With r²SCAN ΔSCF on r²SCAN+rVV10 geometries, we obtain for an N atom (bonded to 3 H, and to Si of the surface; donating an H bond to N) of intact adsorbed NH3 on amorphous Si3N4 slab terminated by NH2 (4.3 nm⁻²) and NH (4.3 nm⁻²) (surface coverage 0.86 nm⁻²) (remark: its lab check passed, but had no case like this; one small patch, and a learned potential made the glass; the surface is metastable, as it has a lower form) a core-level N 1s binding energy (from the vacuum level of the adsorbate-free surface, calibrated to one measured line) of 404.62 eV, a core-level N 1s binding-energy shift (relative to the substrate's own line) of 3.60 eV, an initial-state part of the N 1s shift (relative to the substrate's own line) of 2.41 eV and a final-state (screening) part of the N 1s shift (relative to the substrate's own line) of 1.19 eV.